1T-TiS2 (space group P-3m1) by r²SCAN+rVV10 -> hole effective mass in the ab plane 0.18 m₀, hole effective mass along the c axis 1.9 m₀
triclinic RbSeBr3 (space group P1) by r²SCAN+rVV10 -> mh* at 13° from [110] 3.2 m₀, mh* at 7° from [101] 5.5 m₀, mh* at 6° from [011] 20 m₀
triclinic C12H8AgF3N2O4S (space group P-1) by r²SCAN+rVV10 -> hole effective mass mh* at 16° from [001] 47 m₀
rhombohedral Ba2CaV2O8 (space group R-3m) by r2SCAN -> hole effective mass in the ab plane 4.3 m₀, hole effective mass along the c axis 3.4 m₀
tetragonal TbZn2PN4 (space group I-42m) by r2SCAN -> hole effective mass in the ab plane 0.72 m₀, hole effective mass along the c axis 0.84 m₀
monoclinic AgInF4 (space group P21/c) by r2SCAN -> hole effective mass along the c axis 3.2 m₀, hole effective mass along the b axis 3.8 m₀
AgTcF5 (space group C2/c) by r2SCAN -> hole effective mass mh* at 4° from the (100) normal 2.7 m₀, hole effective mass along the b axis 9.5 m₀, hole effective mass mh* at 4° from [001] 26 m₀
CoAl2Se4 (space group R-3m) by r²SCAN+rVV10 -> hole effective mass in the ab plane 0.81 m₀
tetragonal Mg2NH (space group I41/amd) by r2SCAN -> hole effective mass in the ab plane 2.9 m₀, hole effective mass along the c axis 1.4 m₀
orthorhombic Cu2ZnGeSe2S2 (space group Fmm2) by r2SCAN -> hole effective mass along the a axis 0.25 m₀, hole effective mass along the c axis 0.87 m₀, hole effective mass along the b axis 2.9 m₀
tetragonal Sr2NiN2 (space group I4/mmm) by r2SCAN -> hole effective mass in the ab plane 4.3 m₀, hole effective mass along the c axis 19 m₀
monoclinic CsAg3S2 (space group C2/m) by r2SCAN -> hole effective mass along the b axis 0.33 m₀, mh* at 23° from [101] 3.4 m₀, mh* at 10° from [10−1] 14 m₀
pyrargyrite Ag3SbS3 (space group R3c) by r²SCAN+rVV10 -> hole effective mass in the ab plane 0.39 m₀, hole effective mass along the c axis 0.86 m₀
trigonal CsTlUBr6 (space group P-31c) by r²SCAN+U -> hole effective mass in the ab plane 4.0 m₀
Cs2IF7 (space group C2/c) by r2SCAN -> hole effective mass along the b axis 13 m₀, hole effective mass mh* at 19° from [001] 23 m₀, hole effective mass mh* at 19° from the (100) normal 35 m₀
monoclinic Ca2AgNpO6 (space group C2/m) by r2SCAN -> hole effective mass along the c axis 1.6 m₀, hole effective mass along the b axis 2.6 m₀, mh* normal to the bc plane 48 m₀
rhombohedral Ca3VI8 (space group R-3m) by r²SCAN+U+rVV10 -> hole effective mass in the ab plane 8.5 m₀, hole effective mass along the c axis 16 m₀
C13H13NOS (space group P21) by r²SCAN+rVV10 -> hole effective mass along the b axis 2.2 m₀, mh* at 11° from [101] 4.2 m₀, hole effective mass at 24 degrees from the crystallographic a direction 6.9 m₀
orthorhombic Cs2KAlBi2 (space group Ibam) by r²SCAN+rVV10 -> hole effective mass along the c axis 0.66 m₀, hole effective mass along the a axis 1.2 m₀, hole effective mass along the b axis 4.5 m₀
CsUBr5 (space group C2/c) by r²SCAN+U -> hole effective mass along the b axis 20 m₀, hole effective mass at 3 degrees from the crystallographic a direction 22 m₀
rhombohedral CsErSe2 (space group R-3m) by r²SCAN+rVV10 -> hole effective mass in the ab plane 0.50 m₀, hole effective mass along the c axis 4.0 m₀
K2LiRhH6 (space group P-3m1) by r2SCAN -> hole effective mass along the c axis 45 m₀
rhombohedral Y6ReO12 (space group R-3) by r2SCAN -> hole effective mass in the ab plane 28 m₀, hole effective mass along the c axis 6.0 m₀
triclinic Na2GaTiCl6 (space group P1) by r²SCAN+U+rVV10 -> hole effective mass mh* at 23° from the (100) normal 1.4 m₀, mh* at 5° from [1−1−1] 2.2 m₀, mh* at 17° from [01−1] 5.6 m₀
orthorhombic C3H8ON2 (space group P21212) by r²SCAN+rVV10 -> hole effective mass along the b axis 3.3 m₀, hole effective mass along the c axis 14 m₀, hole effective mass along the a axis 15 m₀
BaMn3(CO3)4 (space group R32) by r²SCAN+U -> hole effective mass in the ab plane 5.5 m₀, hole effective mass along the c axis 5.7 m₀
triclinic Cu3Nb2O8 (space group P-1) by r2SCAN -> hole effective mass mh* at 28° from the (100) normal 3.4 m₀, hole mass mh at 42° off the b-axis 7.9 m₀, hole mass 49° off the ab-plane normal 44 m₀
tetragonal Cs2TaAt6 (space group I4/mmm) by r²SCAN+rVV10 -> hole effective mass in the ab plane 1.1 m₀
orthorhombic GeBr3Cl (space group Pmn21) by r²SCAN+rVV10 -> hole effective mass along the c axis 1.7 m₀, hole effective mass along the a axis 3.0 m₀, hole effective mass along the b axis 7.4 m₀
rhombohedral YScSe3 (space group R3c) by r²SCAN+rVV10 -> hole effective mass in the ab plane 0.83 m₀, hole effective mass along the c axis 0.36 m₀
rhombohedral RbAg2BiBr6 (space group R3) by r²SCAN+rVV10 -> hole effective mass in the ab plane 1.5 m₀, hole effective mass along the c axis 0.89 m₀
triclinic C18H15ClN2O2S (space group P-1) by r²SCAN+rVV10 -> hole effective mass mh* at 2° from [001] 2.3 m₀, hole effective mass mh* at 13° from the (100) normal 35 m₀